At the PBEsol on HSE06 geometries level, C on Si's site next to C on Si's site in β-Si3N4 (space group P63/m) (charge +1, spin 1/2, about Cs symmetry, nucleus: N with 3 Si at 1.73 to 1.74 Å, 2.79 Å from the atom with the most spin, mean of 2 alike) shows an isotropic part of the nitrogen-14 hyperfine tensor of 3.43 MHz, a ¹⁴N anisotropic hyperfine constant b (A∥ = a + 2b) of 3.49 MHz, a C_Q(¹⁴N) of -1.73 MHz and an integrated spin magnetization in the atom's Voronoi volume of 0.064 electrons.